Simulation summary

Within LDA, TiCo2IrSi5 (space group P3m1) is found to have a near-Fermi-level density of states (DOS, window half-width ≈ 0.2 eV) of 0.551 states/eV per atom.

Within HSE06, BiCa2CoO6 (space group C2/m) (remark: doubtful: it includes the strain energy of another functional's geometry) is found to have an enthalpy of formation of -1.82 eV atom⁻¹.

BeCl6GeKNa (space group R3) (+2% (0001) biaxial strain) was studied in PBEsol (remark: doubtful), where its reciprocal of the direction-averaged inverse hole effective mass equals 4.430 mₑ.

Within r2SCAN, magnesium tetraboride (space group Pnma) (+2.4% (001) biaxial strain) is found to have a reciprocal of the direction-averaged inverse hole effective mass of 0.157 mₑ, an energy difference ΔE with respect to the unstrained lattice of 9.563 meV atom⁻¹ and an average of the two in-plane principal stresses (tension taken as positive) of 7.206 GPa.

La2Mn2O5 (space group Pbam) (in the La2Cu2O5 lattice) was studied in PBEsol, where its near-Fermi-level density of states (DOS, window half-width ≈ 0.4 eV) equals 0.353 states/eV per atom, its spin polarisation near the Fermi level equals -44.15 % and its largest local magnetic moment (spin contribution) equals 3.213 μ_B.

Within r2SCAN+rVV10, Au3Ca2Ga4Ni (space group P-4m2) is found to have a cell volume per atom of 19.0 Å^3/atom.

Within SevenNet-0 (machine-learned potential), Al2Ga3N4P (space group Cm) is found to have a lowest optical-branch frequency at the BZ center (negative for an imaginary mode) of 97.36 1/cm.

Within PET-MAD-S 1.6 (machine-learned potential), AlBGa2P3Sb (space group P3m1) (-0.75% (0001) biaxial strain) is found to have an energy difference ΔE with respect to the unstrained lattice of 1.077 meV atom⁻¹ and an average of the two in-plane principal stresses (tension taken as positive) of -1.168 GPa.